Calculated properties

With r2SCAN, we obtain for a substitutional magnesium impurity at the chromium site in NaCrSe2 (R-3m) (25% Mg substitution) (remark: doubtful: the moment doesn't fit the electron count, so bands are partly filled on this k-mesh) a net μ_spin per cell of 8.298 μ_B and a maximum atom-resolved spin moment of 2.940 μ_B.
With r2SCAN+D3(BJ)-ATM, we obtain for the (001) surface of YSc2N3 (Cmcm) (11.7 Å film) an ionization potential of 3.38 eV.
Calculations on a 2D sheet of BiSbSTe2 (R3m) (1-layer-thick film) with PBE+D3 yield an ionization potential of 5.16 eV.
With r2SCAN, we obtain for Cs3La2LuS6 (C2/m) a cell volume per atom of 31.2 Å^3/atom.
Calculations on a (1 1 0)-oriented surface of B1 cadmium oxide (5.0 Å slab) with r2SCAN yield a computed bandgap energy of 0.00 eV. Experiment gives bulk CdO (Fm-3m) an optical gap of 2.1 eV (mostly optical values, may exceed electronic gap).
Calculations on a (10-10)-oriented surface of Ti2Ga (P6_3/mmc) (15.5 Å slab) with PBEsol yield an average distance from each atom to its closest neighbor of 2.593 angstrom, a film thickness (nucleus to nucleus) of 14.24 angstrom and a minimum distance between any two atoms of 2.549 angstrom.
With LDA, we obtain for a sheet of CrPI (R3m) (1 layer) a net magnetization of 0.67 μB/atom.
Calculations on a (11-20)-oriented surface of Ga3Al2P5 (R3m) (7.7 Å slab) with PBE+D3 (remark: doubtful: it includes the strain energy of another functional's geometry) yield a surface energy σ of 1.02 J m-2.
With r2SCAN, we obtain for neutral nitrogen on the carbon site in Hf2CN (P-3m1) (36-atom supercell, referenced to the pure elements) a formation energy E_f of -2.20 eV.
With PBE+D3(BJ), we obtain for WMoSSe3 (Pmn2_1) a cell parameter a of 3.247 angstrom, a lattice parameter b of 12.64 angstrom and a c-axis length of 5.618 angstrom.
With MACE-MPA-0 (machine-learned potential), we obtain for Sr4Hf2ZrTiO12 (P4/m) a cell volume per atom of 13.6 Å^3/atom.
Calculations on the (11-20) surface of Li2TaNbO6 (R-3) (10.3 Å film) with PBEsol yield an ionization potential of 7.03 eV.